Simulation summary

We ran r2SCAN+rVV10 on the band of the antisymmetric C-H stretch of CH3 bonded to Si (16 modes per cell) on α-cristobalite SiO2(101) with 4.9 Si-CH3 per nm² (lateral cell size 1.6 nm²) (remark: such values missed their lab check in r2SCAN+rVV10) and found that its lower end of the band's harmonic frequency range is 3106 1/cm and its harmonic wave number of the uppermost mode in the band is 3129 1/cm.
We ran HSE06 on r2SCAN geometries on an O atom (bonded to 3 In and 1 Ga; 3.33 Å from the defect) at interstitial H (charge -1; as a hydroxyl; nearest metals Ga at 2.7 Å, Zn at 2.7 Å, In at 2.9 Å, In at 2.9 Å and In at 3.1 Å) in amorphous mixed oxide of indium, gallium and zinc in the atomic proportions 2:2:1 (remark: such values missed their lab check; a learned potential made the glass; metals trap two of the electrons, and in HSE06 such forms are almost never as stable as charge +1) and found that its C_Q (e²qQ/h) of ¹⁷O is 3.88 MHz.
We ran RPBE//rev-vdW-DF2 on the fragmentation of BHN(C(CH$_3$)(NCH(CH$_3$)$_2$))(CH(CH$_3$)$_2$) adsorbed on Co(0001) into the surface species BH and N,N'-diisopropylacetamidinate (iPr-amd: N,N'-diisopropylacetamidinate) and found that its transition-state energy relative to the adsorbed reactant is 1.61 eV.
When the reaction Fe* + 2 Cl* + PMe3(g) → Fe vacancy + FeCl2(PMe3)(g) at a top Fe atom (originally bonded to 5 Cl) on (10$\bar{1}$4) FeCl$_2$ surface (lateral cell area of 1.50 nm²) is calculated with HSE06-D3(BJ)//r2SCAN+rVV10 (remark: not checked against measurements; includes a rearrangement of the surface; the vacancy's form may be peculiar to r2SCAN+rVV10), the overall ΔE per removed atom is 2.13 eV.
When selenium incorporated on the oxygen sublattice ($\mathrm{Se_{O}}$) in IGZO in P2/m (Ga and Zn ordered in rows, charge +4, on the O site with 1 Ga at 1.94 Å and 3 In at 2.21 to 2.23 Å, atom: Se with 2 O at 1.78 to 1.85 Å, 3 In at 2.52 to 3.09 Å, 1 Ga at 2.77 Å and 1 Zn at 2.83 Å, part of the defect) is calculated with r2SCAN meta-GGA, the Se Bader charge q (ground state) is 0.89 e.
We ran transition-state theory on rev-vdW-DF2//r2SCAN+rVV10 on the reaction SiH2Cl2(g) → SiHCl2* + H* (dissociative adsorption) at the two atoms of one dimer (bare Si and bare Si) on bromine-passivated (2×1) reconstruction of the silicon (001) surface, outside the reaction site (2.36 nm² slab cell) (remark: r2SCAN+rVV10 missed its lab check on barriers) and found that its base-10 logarithm of the rate constant (s⁻¹) at 800 °C, with the adsorbed state as the initial state is 10.3 and its base-10 logarithm of the rate constant (s⁻¹) at 1000 °C, with the adsorbed state as the initial state is 10.6.
We ran LAK + Landauer transport on B at the (10$\bar{1}$2)[1$\bar{2}$10] symmetric tilt boundary in hexagonal close-packed Ru (interstitial impurity, 1.46 impurity atoms per nm²) (remark: the same calculation in r2SCAN missed its lab check on pure metals' clean boundaries; may not be converged) and found that its RA_doped − RA_clean is -0.016 fΩ m², its specific resistance is 0.534 fΩ m², its mean probability of electron backscattering at the interface is 48.3 % and its areal Landauer conductance is 0.9037 ×10¹⁵ S/m².
We ran LAK on r2SCAN geometries on an In atom (neighbours O at 2.08, 2.12, 2.12, 2.18 and 2.23 Å; nearest metal Ga at 2.92 Å; 4.0 Å from the defect) at an O vacancy (charge +1; the missing O was bonded to 1 In, 1 Ga and 1 Zn; nearest metals In at 1.9 Å, Zn at 2.0 Å, Ga at 2.6 Å, Ga at 3.7 Å and Ga at 3.9 Å) in amorphous mixed oxide of indium, gallium and zinc in the atomic proportions 1:2:1 (remark: a learned potential made the glass; this form is never the stable one in HSE06) and found that its integrated s spin density within the atom's PAW sphere is 0.001 electrons, its p contribution to the atom's net spin in its projector augmented-wave (PAW) sphere is 0.000 electrons and its n$_d$↑ − n$_d$↓ in the atom's PAW sphere is 0.000 electrons.